Simulation summary

| Crystal | Symmetry | System | Method | Remark | Result |
|---|---|---|---|---|---|
| hafnium zirconate | #2 | interstitial iron atom (Fe(i)), ordered alloy, chemical potentials referenced to the elemental phases | r2SCAN with HSE06 band edges | a lower state may be missing; not checked against measurements | formation energy with Fermi level in mid gap 1.83 eV; most stable charge with Fermi level in mid gap 2 e |
| polar orthorhombic (Pca21) ZrO2 with Ca on 3.12% of the cation sites and compensating vacancies on 1.56% of the O sites | - | (001) film at +2% biaxial strain, one quasi-random Zr31CaO63 cell | PBEsol | not checked against measurements | lattice constant a 5.364 Å; lattice constant b 5.156 Å; lattice constant c 5.029 Å |
| rutile TiO2 | P42/mnm | F on O's site, charge +1, atom: O with 3 Ti at 1.82 to 2.02 Å, 3.9 Å from the defect | r2SCAN | - | Bader charge of O (ground state) -1.14 e; change in the Bader charge of O (from the perfect crystal) 0.03 e |
| two-atom system of uncharged S and Br in free space | - | for the lowest-energy unrestricted determinant found | scalar-relativistic r2SCAN | - | expectation value of S² (0.5 Å apart) 8.75; expectation value of S² (0.6 Å apart) 3.76; expectation value of S² (0.7 Å apart) 3.76; expectation value of S² (0.8 Å apart) 3.76; expectation value of S² (0.9 Å apart) 0.76; expectation value of S² (1 Å apart) 0.76 |
| atomic O on O-precovered Mo(110) (11.4 O/nm²) | - | supercell area of 1.75 nm² | rev-vdW-DF2 | the layer rearranges into a lower form than its reference | net Bader charge on the adsorbate -1.01 e; work function change on adsorption 0.09 eV; highest harmonic wavenumber of the adsorbate 542 cm-1 |
| SiO2 (amorphous, 4.1 surface OH per nm²) | - | C atom (in a molecule with no bond to the surface; bonded to H, 2 C and Hf; one of 8 alike) of intact adsorbed Hf(MeCp)2Me(OMe), adsorption density 0.69 nm⁻² | r2SCAN on r2SCAN+rVV10 geometries | one small patch, and a learned potential made the glass; the surface is metastable, as it has a lower form | Bader charge of C (ground state) -0.09 e; Bader charge of C (with the core hole, counting its charge) -1.28 e; adsorbate's gain of Bader electrons with the core hole (which overstates the charge transfer) 0.06; range of the initial-state C 1s shifts over the like atoms (highest less lowest) 0.22 eV |
| HfO2 glass | - | reaction Hf-O + NH3 → Hf-NH2 + H-O of one molecule with one Hf-O bond, on average for 3 bonds taken as representative | r2SCAN on r2SCAN+rVV10 geometries | barely checked against measurements; a learned potential made the glass; probably about 0.2 eV too low, to judge by coupled cluster on molecules; the search is unsure in glasses with a metal; at some sites the attacked bond doesn't fully break | transition-state energy (relative to the free gas and the empty glass) 2.91 eV |
| amorphous InGaZnO4 of low density (4.75 g/cm³) | - | Ga atom (bonded to 4 O; 3.93 Å from the defect) at an O vacancy holding two H (charge 0; as two H on metals; the missing O was bonded to 2 In and 1 Zn; nearest metals In at 2.1 Å, In at 2.5 Å, Zn at 2.5 Å, Zn at 2.6 Å and Zn at 3.7 Å) | r2SCAN | such values missed their lab check; a learned potential made the glass | quadrupole coupling C_Q of ⁷¹Ga -17.2 MHz; field-gradient asymmetry η 0.84 |
| an isolated pair of neutral K and Ge atoms | - | lowest electronic state found, head-on collision, by centre-of-mass energy | scalar-relativistic Hartree-Fock | not checked against measurements | distance of closest approach (at 1 eV) 2.299 Å; distance of closest approach (at 3 eV) 2.084 Å; distance of closest approach (at 10 eV) 1.680 Å; distance of closest approach (at 30 eV) 1.344 Å; distance of closest approach (at 100 eV) 1.024 Å; distance of closest approach (at 300 eV) 0.748 Å |
| H2S adsorbed on bare Ti(0001) | - | coverage 0.84 per nm², reacted: split into S (on Ti) and 2 × H (on Ti), 2 S-H bonds opened | rev-vdW-DF2 | the same calculation in r2SCAN+rVV10 missed its lab check; the program warned about an electronic state; other products may be lower | reactive adsorption energy from the gas (negative if exothermic) -5.79 eV |
| two-atom system of uncharged Na and I in free space | - | lowest potential curve found, separated-atom asymptote set to zero | scalar-relativistic ωB97M-V | not checked against measurements | interaction energy (1.8 Å apart) 3.162 eV; interaction energy (2 Å apart) -0.316 eV; interaction energy (2.2 Å apart) -2.115 eV |
| CH3C(CH2)C(CH3)CH2O + O → CH3C(CH2)C(CH3)CHO + OH reaction with all species adsorbed on Ru(10-15) | - | - | rev-vdW-DF2 | this method missed its lab check | activation barrier from the separately adsorbed reactants 1.75 eV |
| the gas-phase reaction Se(NiPr2)2 → Se(NHiPr)(NiPr2) + propene | - | - | transition-state theory on PBE0-D3(BJ) | not checked against measurements | log10 of the high-pressure rate constant in s⁻¹ (200 °C) -15.9; log10 of the high-pressure rate constant in s⁻¹ (300 °C) -10.8; log10 of the high-pressure rate constant in s⁻¹ (400 °C) -7.2 |
| gas-phase reaction Mo(PF3)3 → Mo(PF3)2 + PF3 | - | - | a collision-limit estimate on ωB97M(2)//PBE0-D3(BJ) | not checked against measurements; a ground state's spin is unsure | log10 of an upper bound on the high-pressure rate constant in s⁻¹ (200 °C) -8.9; log10 of an upper bound on the high-pressure rate constant in s⁻¹ (300 °C) -3.7; log10 of an upper bound on the high-pressure rate constant in s⁻¹ (400 °C) -0.1 |
| clean W(110) | - | bis(acetylacetonato)dicarbonylruthenium adsorbed, surface cell area 1.48 nm² | RPBE//r2SCAN+rVV10 | not checked against measurements; crowded by its periodic images; the adsorbed molecule has a nearly broken bond | molecular adsorption energy (negative if bound) -1.39 eV |
| (001) face of silicon (2×1 structure, rest of the surface covered with H) | - | band of the antisymmetric Si-H stretch of SiH3 bonded to Si (4 modes per cell) at the reacting site after the step Si2H6(g) → SiH3* + SiH3* (at the two atoms of one dimer (bare Si and bare Si)), 2.4 nm² surface cell | PBEsol | the product may have lower forms | harmonic wavenumber (intensity-weighted mean) 2145 cm-1 |
| Sn substituting for Ti at the 180° domain wall on (100) in tetragonal PbTiO3 | - | a, b lattice-matched to SrTiO3, defect charge 0 e, position (0.5, 0.5, 0.5) in fractions of the non-polar parent unit cell, 1 defect/65 Å² of domain wall | r2SCAN+rVV10 | not checked against measurements | binding energy to the wall (positive if they attract) 0.115 eV; size of its energy difference between the two domains 0.001 eV |
| SiO2/Si(001) (model 2) | - | Si atom (bonded to 3 O at 1.63 to 1.66 Å and 1 Si at 2.42 Å; 0.0 Å from the defect's centre; at the interface) at a Si dangling bond (backed by two O and one Si) (charge +1; at the interface) in a stack | HSE06 ΔSCF | atoms' shifts narrowly missed their lab check; one small model of the interface; the defect has rebonded away from its first site; the frozen core made Si's shifts 12% too large in test molecules | core-level Si 2p binding-energy shift (relative to the same atom without the defect) 1.03 eV |
| gaseous ZnCl(OCH2CF3) | - | name: chloro(2,2,2-trifluoroethoxo)zinc | ωB97M-V//ωB97X-D3(BJ) | - | O 2p share of the orbital emptied by vertical ionization 75 %; H 1s share of the orbital emptied by vertical ionization 10 %; C 2p share of the orbital emptied by vertical ionization 4 %; root-mean-square radius of the orbital emptied by vertical ionization 1.5 Å |
| C vacancy near the SiO2/4H-SiC(0001) and (000-1) interfaces | - | within the 4H-SiC layer, 1.3 Å from its Si-polar (0001) face adjoining SiO2 at interface 1, site bonded to 4 Si | HSE06 | one site in one model | net spin moment (charge state 0) 0.00 μB; shortest distance across the vacancy, Si-Si (charge state 0) 2.69 Å |
| Si dangling bond backed by two Si and one Ge near the interface of the HfO2/SiO2 stack on Si0.75Ge0.25(001) strained to Si | - | 0.4 Å into the Si0.75Ge0.25 from interface 1, the upper (001) face of Si0.75Ge0.25 against SiO2, total charge +1, reaction: Si-H + H on an anion → bare Si + H2 | r2SCAN | one path at one site in one model; the same calculation in HSE06 missed its lab check | energy of the transition state relative to the neutral dangling bond alone, H2 in the gas and a hole at the valence edge of Si0.75Ge0.25 1.18 eV; energy of the final state relative to the neutral dangling bond alone, H2 in the gas and a hole at the valence edge of Si0.75Ge0.25 0.22 eV |
| Al substituting for Co at the Σ9 (221)[1-10] symmetric tilt grain boundary in fluorite CoSi2 | - | area per solute atom of 1.27 nm² | RPBE | not checked against measurements; the fracture surfaces are metastable | Rice-Wang change in the work of separation per solute atom (negative if embrittling) (solute at its most stable site on either fracture surface) -0.83 eV |
| clean Cu(111) | - | reaction Ru(EtCp)2 → Ru(EtCp)* + EtCp* (Ru(EtCp)2 = bis(ethylcyclopentadienyl)ruthenium) at a full inhibitor layer of aniline (bound by aniline → C6H6N* + ½ H2; 5.4 per nm²), less one molecule per cell,, 1.48 nm² supercell, gas pressure 10 Pa | transition-state theory on r2SCAN+rVV10 | not checked against measurements; a surface atom is drawn up, over an unknown barrier; from a constrained structure, not a true saddle; the top may be a constrained point on the way into the layer; with estimated vibrations | log10 of the prefactor of the reaction from the adsorbed state in s⁻¹ (250 °C) 13.9; log10 of the rate constant of the reaction from the adsorbed state in s⁻¹ (250 °C) -36.4 |
| the product complex of the gas-phase reaction Si(CH3)3(OCH3) + HOSiH2OSiH2OH → Si(CH3)3(OSiH2OSiH2OH) + CH3OH | - | singlet; second reactant: a molecular model of a pair of neighbouring silanols; surface modeled: silica | ωB97X-D3(BJ) | - | H-O distance (bond that the reaction forms) 0.97 Å; H-O Mayer bond order (bond that the reaction forms) 0.94 |